Calculated properties

N1 Nb1 in #187, Sn impurity, Δμ_i ≤ 0 and vacancy E_f ≥ 0 as the only bounds on the rich limits, no limits from other compounds
functional: r2SCAN meta-GGA
remark: not checked against measurements
equilibrium activation energy for diffusion by the interstitial mechanism, relative to its most stable site (Nb-rich limit): 12.07 eV
equilibrium activation energy for diffusion by the interstitial mechanism, relative to its most stable site (N-rich limit): 14.72 eV

Ni1 Si2 in #225, Os impurity, Δμ_i ≤ 0 and vacancy E_f ≥ 0 as the only bounds on the rich limits, no limits from other compounds
functional: RPBE on r2SCAN geometries
remark: not checked against measurements
equilibrium activation energy for diffusion by the interstitial mechanism, relative to its most stable site (Ni-rich limit): 4.63 eV
equilibrium activation energy for diffusion by the interstitial mechanism, relative to its most stable site (Si-rich limit): 5.57 eV

Si1 Ti1 in #62, Ta impurity, Δμ_i ≤ 0 and vacancy E_f ≥ 0 as the only bounds on the rich limits, no limits from other compounds
functional: RPBE on r2SCAN geometries
remark: not checked against measurements
equilibrium activation energy for diffusion by the interstitial mechanism, relative to its most stable site (Ti-rich limit): 6.45 eV
equilibrium activation energy for diffusion by the interstitial mechanism, relative to its most stable site (Si-rich limit): 7.93 eV

N1 Ta1 in #189, Mg impurity, Δμ_i ≤ 0 and vacancy E_f ≥ 0 as the only bounds on the rich limits, no limits from other compounds
functional: r2SCAN meta-GGA
remark: not checked against measurements; may not be converged with the cell's size; this route is in doubt
equilibrium activation energy for diffusion by the interstitial mechanism, relative to its most stable site (Ta-rich limit): 10.20 eV
equilibrium activation energy for diffusion by the interstitial mechanism, relative to its most stable site (N-rich limit): 12.90 eV

Si3 Ti5 in #193, Cr impurity, Δμ_i ≤ 0 and vacancy E_f ≥ 0 as the only bounds on the rich limits, no limits from other compounds
functional: PBEsol on r2SCAN geometries
remark: not checked against measurements; this route is in doubt
equilibrium activation energy for diffusion by the interstitial mechanism, relative to its most stable site (Ti-rich limit): 2.03 eV
equilibrium activation energy for diffusion by the interstitial mechanism, relative to its most stable site (Si-rich limit): 3.37 eV

MoP in P-6m2, dissolved Ge, rich limits set by the pure elements or spontaneous vacancies, ignoring other compounds
functional: r2SCAN meta-GGA
remark: not checked against measurements
equilibrium activation energy for diffusion by the interstitial mechanism, relative to its most stable site (Mo-rich limit): 7.42 eV
equilibrium activation energy for diffusion by the interstitial mechanism, relative to its most stable site (P-rich limit): 6.01 eV